First-principles data

With harmonic transition-state theory on r²SCAN+rVV10//rev-vdW-DF2, we obtain for the reaction C2* → 2 C* on Sc/Si-terminated ScSi(010) (axes c < a < b) (remark: the same calculation in rev-vdW-DF2 missed its lab check on barriers) a log10 of the forward rate constant in s⁻¹ (200 °C) of -15.1, a log10 of the forward rate constant in s⁻¹ (300 °C) of -10.2, a log10 of the forward rate constant in s⁻¹ (400 °C) of -6.8 and a log10 of the backward rate constant in s⁻¹ (300 °C, per site at unit coverages) of 2.4.
Calculations on the deprotonation of [MoO(OH)(H2O)4]²⁺ in water to give [MoO(OH)2(H2O)3]⁺ and H⁺ with ωB97M-V/SMD//B3LYP-D4 with no outer waters and a literature proton hydration energy (remark: this method missed its lab check; the method's mean absolute error on like measurements is 4.1 log units) yield a pKa at 25 °C of -8.5 and a standard Gibbs energy of reaction at 25 °C of -48.3 kJ/mol.